Simulation summary

When Tl2HgSnTe4 (space group I-42m) (temperature: 300) is calculated with r2SCAN+rVV10, the lattice thermal conductivity in its best direction at 300 K by the Boltzmann equation in r2SCAN is 0.43 W/(m K), the mean lattice thermal conductivity with one isotope of each element at 300 K by the Boltzmann equation in r2SCAN is 0.30 W/(m K), the share of the heat-carrying phonons' scattering that is by four-phonon collisions at 300 K by the Boltzmann equation in r2SCAN is 28.9 %, the free path beyond which half of the heat is carried at 300 K by the Boltzmann equation in r2SCAN is 9.6 nm, the lattice thermal conductivity along a at 300 K by the Boltzmann equation in r2SCAN is 0.24 W/(m K) and the lattice thermal conductivity along b at 300 K by the Boltzmann equation in r2SCAN is 0.24 W/(m K). We ran r2SCAN+rVV10 on cubic K4Sr28Pb11Bi28 (space group P23) and found that its shear modulus is 10 GPa and its Young's modulus is 26 GPa. When Zn2AuAlTe4 (space group I-42m) is calculated with HSE06, the calculated least direct gap is 1.75 eV. When LiAsO3 (space group R3c) is calculated with r2SCAN, the formation energy is -1.57 eV per atom. We ran PBEsol on hexagonal Sc4Si7 (space group P-6m2) (wavelength: 633, thickness: 10) and found that its least plasma energy over polarisations is 2.61 eV, its ratio of the second-greatest to the greatest of the three principal plasma energies is 1, its reflectance at 633 nm is 60 %, its plasmonic quality −ε1/ε2 at 633 nm is 0.04, its lightness L* is 82 and its redness a* is 0.00. We ran r2SCAN+rVV10 on GaAlGe2Si4Te2 (space group P3m1) and found that its formation energy is -0.17 eV per atom. We ran r2SCAN on the (111) face of cubic Be7B3 (space group Im-3m) and found that its work function is 4.21 eV. We ran HSE06 on orthorhombic NdCrB4 (space group Cmmm) (temperature: 300) and found that its share of the heat-carrying phonons' scattering that is by four-phonon collisions at 300 K by the Boltzmann equation in HSE06 is 1.1 %, its free path beyond which half of the heat is carried at 300 K by the Boltzmann equation in HSE06 is 259.9 nm and its rise in the lattice thermal conductivity in HSE06 at 300 K with one isotope of each element is 13.0 %. We ran r2SCAN on orthorhombic gadolinium oxide (space group Pnma) and found that its largest atomic moment is 6.87 μB, its magnetisation is 0.00 T and its lead of parallel spins over the best other order is -4 meV per magnetic atom. When the (10-10) face of hexagonal TbGa3 (space group P63/mmc) is calculated with r2SCAN, the work function is 3.27 eV. When the (103) face of tetragonal AgGaSi2P4 (space group I-4) is calculated with r2SCAN+rVV10, the surface energy is 1.02 J/m². We ran strained cells' stresses (r2SCAN+rVV10) on SnGeS2 (space group Cmcm) and found that its longitudinal modulus, as AMSET was given it is 49 GPa.